hydrolytic cleavage of the silicon–oxygen bond of the SiO<sub>2</sub> model compound Si(OSiH<sub>3</sub>)(OH)<sub>2</sub>-OSiH<sub>3</sub> facilitated by aqueous HF, associative pathway, 3 additional explicit waters, etchant concentration 1 mol/L by ωB97M-V/SMD//B3LYP-D4 (remark: this method missed its lab check) → ΔG<sub>PC</sub> relative to isolated reactants (T = 25 °C) 38.2 kJ mol⁻¹
gas-phase dissociation TaF5(OH2)⁻ → TaF4(OH2)⁻ (as loosely held pieces) + F by ωB97M-V//ωB97X-D3(BJ) (remark: not checked against measurements) → dissociation energy (T = 0 K) 5.23 eV
H-terminated Si(001)-(2×1) with nonrebonded SB steps, reaction Si3H8(g) + H* → SiH3* + Si2H6(g) (exchange with a surface group; the molecule's Si atom gives one of its own H atoms to the leaving group, and takes the surface's) at a surface Si atom at a step's edge, in-plane supercell area 4.73 nm² by ωB97M-V//r2SCAN+rVV10 with a CCSD(T) cluster correction (remark: not checked against measurements) → activation energy from the adsorbed state 1.79 eV, ΔE<sub>TS</sub> with reactants at infinite separation as reference 1.30 eV, reverse barrier height with respect to the products in their adsorbed state 1.79 eV, max(E<sub>j</sub> − E<sub>i</sub>) over all states i and later states j of the reaction path, including the desorbed state 1.81 eV
gas-phase dissociative ionization e⁻ + CoEt(CO)3 → Co(CO)3 + C2H5⁺ + 2 e⁻ by r2SCAN-D4//ωB97X-D3(BJ) (remark: not checked against measurements; the double hybrid and the other functionals disagree) → thermodynamic threshold (T = 0 K) 10.24 eV
low-density non-crystalline InGaZnO<sub>4</sub> (mass density 5.24 g/cm³), O atom (bonded to 2 In and 2 Zn at 1.95 to 2.26 Å), defect-free quenched configuration #8 by r2SCAN meta-GGA (remark: such values missed their lab check; a learned potential made the glass) → C_Q(¹⁷O) -1.53 MHz, EFG asymmetry parameter η 0.50
a 4-layer stack of H-MoTe2 in AbA BcB AbA BcB stacking, sites lettered from the bottom, anions in capitals by DFT-LDA (remark: not checked against measurements) → out-of-plane distance between the interfacial atomic planes of layers 1 and 2 from the bottom 3.332 angstrom, out-of-plane distance between the interfacial atomic planes of layers 2 and 3 from the bottom 3.343 angstrom, out-of-plane distance between the interfacial atomic planes of layers 3 and 4 from the bottom 3.336 angstrom
short-circuited metal-ferroelectric-metal capacitor of P4mm PbTiO<sub>3</sub>(001) with SrO-terminated SrRuO<sub>3</sub>(001) as the metal, 17 cation planes with TiO<sub>2</sub> outermost, ε<sub>biaxial</sub> = -2%, SrRuO<sub>3</sub> (Pm-3m perovskite) strained to the film's in-plane cell, sharp-interface monodomain model, planes indexed across the film from the tail to the head of P by r2SCAN+rVV10 (remark: not checked against measurements) → average atoms-in-molecules (AIM) charge per cation in cation layer 13 2.30 e, average atoms-in-molecules (AIM) charge per cation in cation layer 14 1.43 e, average atoms-in-molecules (AIM) charge per cation in cation layer 15 2.29 e, average atoms-in-molecules (AIM) charge per cation in cation layer 16 1.43 e, average atoms-in-molecules (AIM) charge per cation in cation layer 17 2.26 e
gaseous PHBr2, name: dibromophosphine by ωB97X-D3(BJ) → d(P–H) 1.413 angstrom, distance from central P to ligand Br 2.211 angstrom, Br-P-Br bond angle 102 deg, angle subtended at P by Br and H 95 deg
CrB-type BTa, (111)-oriented single crystal, current in the (111) plane at 90° to [10-1], completely diffuse boundary scattering at the surfaces by r2SCAN + a Boltzmann size-effect model (remark: not checked against measurements; its bulk resistivity comes from a calculation that missed its lab check) → ρ<sub>film</sub> (5 nm, 295 K) 19.5 μΩ cm, ρ<sub>film</sub> (10 nm, 295 K) 14.2 μΩ cm, ρ<sub>film</sub> (20 nm, 295 K) 11.2 μΩ cm
B<sub>2</sub>Ta (No. 191), hydrogen trapped by the boron vacancy, hydrogen with 3 Ta and 4 B in its coordination shell by r2SCAN meta-GGA (remark: the real crystal is probably full of vacancies, unlike this ideal one) → d<sub>min</sub>(H-Ta) 1.90 angstrom, d<sub>min</sub>(H-B) 2.05 angstrom, distance from H to the nearest ideal B lattice site (vacant) 0.91 angstrom
gaseous Ru(EtCp)Me(CO)⁻, doublet, anion of: carbonyl(ethylcyclopentadienyl)(methyl)ruthenium by ωB97X-D3(BJ) → zero-point energy E<sub>ZP</sub> 4.997 eV
Si–O bond rupture in the Si(NHSiH<sub>3</sub>)(OSiH<sub>3</sub>)(OH)-OSiH<sub>3</sub> cluster model of silicon oxynitride on acid hydrolysis by H<sub>3</sub>O⁺ in aqueous medium, associative pathway, 3 additional explicit waters, etchant concentration 1 mol/L by ωB97M-V/SMD//B3LYP-D4 (remark: this method missed its lab check) → electronic energy of the pre-reaction complex with respect to the separated reactants -38.1 kJ mol⁻¹, TS1 electronic energy relative to the free reactants (Si-O bond forms) -35.2 kJ mol⁻¹, electronic energy of adduct IM1 with respect to the separated reactants -47.9 kJ mol⁻¹, electronic energy of the hydrogen-transfer transition state (TS2) referenced to the infinitely separated reactants -34.5 kJ mol⁻¹, ΔE<sub>el</sub>(separated reactants → adduct IM2) -42.0 kJ mol⁻¹, TS3 electronic energy (H transfer, vs. free reactants) -27.8 kJ mol⁻¹
amorphous SiO2 with 4.1 OH per nm², reaction O-H* + RuCp2 → O-Ru(C5H5)* + CpH (RuCp2 = bis(cyclopentadienyl)ruthenium) at a full inhibitor layer of butylphosphonic acid (bound by BuPO3H2 + OH* → PC4H10O3* + H2O; 3.4 per nm²), less one molecule per cell,, 1.45 nm² cell by ωB97M-V//r2SCAN+rVV10 (remark: not checked against measurements; one patch of a glass that a learned potential made; the separated products may be too high; the slab has a lower form) → ΔE, separated reactants → separated products 1.94 eV
TiCl<sub>3</sub>⁻ formation from gaseous TiCl<sub>3</sub>(NH<sub>3</sub>) by electron-induced dipolar dissociation with loss of NH<sub>3</sub>⁺ by r2SCAN-D4//ωB97X-D3(BJ) (remark: not checked against measurements) → thermodynamic threshold (T = 0 K) 9.26 eV
gaseous IrHCl2 by PBE0-D3(BJ)//ωB97X-D3(BJ) (remark: the singlet is spin-contaminated, so the true gap may be twice this; strong spin-orbit coupling is left out) → energy of the singlet state with respect to the triplet state 20.8 kJ mol⁻¹
isolated system of one neutral carbon atom and one neutral manganese atom, lowest state found, positive when the dipole vector (− to +) points toward Mn by scalar-relativistic r2SCAN → dipole moment at a separation of 0.35 Å -2.25 D, dipole moment at a separation of 0.4 Å -2.67 D, dipole moment at a separation of 0.45 Å -3.10 D, dipole moment at a separation of 0.5 Å -3.46 D, dipole moment at a separation of 0.6 Å -3.71 D, dipole moment at a separation of 0.7 Å -2.24 D